Crystal & Space group & Functional & Remark & Energy of mixing from HfIrCuAl and HfNiCuAl in the F-43m structure [meV/atom] \\
\hline
Hf3NiIr2Cu3Al3 & Imm2, orthorhombic & DFT (LDA) & doubtful: it includes the strain energy of another functional's geometry & 2.387 \\